First-principles data

Task: estimate the r²SCAN result for stannite-type copper zinc silicon sulfide.
Answer: shear modulus μ 39 GPa and Young's modulus (Y) 101 GPa